Calculated properties

According to RPBE//rev-vdW-DF2, the process Hf(NH2)I2(a) → Hf(HI)(NH)I(a) at the Hf/N-terminated HfN(100) surface (remark: the program warned about an electronic state) has a reaction barrier measured from the adsorbed reactant of 2.03 eV.
At the r2SCAN+rVV10 level, single Nb atom on defective monolayer h-BN (free-standing, single N vacancy) (TS for passing through the sheet) shows a Δz from the sheet mid-plane (positive upward) of 0.44 angstrom, a net Bader charge of Nb of 1.31 e, a site-projected moment of Nb (Hirshfeld scheme) of 0.96 Bohr magnetons, a total magnetisation of 2 Bohr magnetons, a r_min(Nb–B) of 1.99 angstrom and a r_min(Nb–N) of 2.00 angstrom.
At the r²SCAN level, a Ga atom (bonded to 4 O; 3.57 Å from the defect) at interstitial H (charge -1; as a hydroxyl; nearest metals Ga at 2.5 Å, Ga at 2.6 Å, Zn at 2.6 Å, In at 2.8 Å and Ga at 2.8 Å) in amorphous In-Ga-Zn oxide (In:Ga:Zn = 1:2:1) (remark: not checked against measurements; a learned potential made the glass; it may ionize in a larger cell; metals trap two of the electrons, and in HSE06 such forms are almost never as stable as charge +1; without the cell's charged background, about 0.2 eV higher per unit of positive charge; with the core hole its sign may differ) shows a ΔE_B(Ga 1s, initial state) with respect to the pristine-film Ga average of -0.31 eV and an initial-state gallium 1s core-electron binding energy minus that of the same atom without the defect of -0.08 eV.
At the r2SCAN+rVV10//rev-vdW-DF2 level, the bond scission of adsorbed CH3C(N)NCH2O that gives CH3C(N)NCHO* and H* on copper (111) (remark: not checked against measurements) shows a surface reaction energy ΔE, each adsorbate in its own cell of -0.39 eV.
According to DD-RSH-CAM, In(Ti) in tetragonal TiPbO3 (remark: this method missed its lab check) has a (0/−1) level relative to the valence band maximum of 0.46 eV and a (0/−1) level's depth below the conduction band minimum of 3.42 eV.
According to BEEF-vdW on rev-vdW-DF2 geometries, an ordered monolayer of the phosphonic acid C12H24F3O3P (R-PO(OH)2 → RPO3H* + ½ H2, R = 12,12,12-trifluorododecyl) on pristine (110) facet of W (remark: not checked against measurements; a small difference, which magnifies errors) has a differential reaction energy per molecule from 3.54 to 4.04 molecules/nm² (negative = favorable) of -2.5 eV and a differential reaction energy per molecule from 4.04 to 4.72 molecules/nm² (negative = favorable) of -3.3 eV.
According to r2SCAN+rVV10, Y-substituted Al0.83Sc0.17N in the rocksalt structure (Y cation-site fraction 2.08%) (cell and ions relaxed to zero stress, single Al39Sc8YN48 SQS cell) (remark: not checked against measurements) has an a lattice parameter of 4.152 angstrom.
According to HSE06 on r2SCAN geometries, an H atom (of a hydroxyl; nearest O at 0.978 and 2.30 Å; its O has In at 2.13 Å (which has 4 O), In at 2.25 Å (6 O), In at 2.40 Å (6 O)) at an O vacancy holding two H (charge +2; as one H on metal and a hydroxyl; the missing O was bonded to 2 In and 2 Zn; nearest metals In at 1.9 Å, In at 2.1 Å, Zn at 2.4 Å, Zn at 3.1 Å and Ga at 3.6 Å) in reduced-density amorphous InGaZnO4 (ρ = 5.53 g cm⁻³) (remark: such values missed their lab check, which had only other elements; a learned potential made the glass) has a ²H QCC (C_Q) of 0.263 MHz and an EFG tensor asymmetry of 0.04.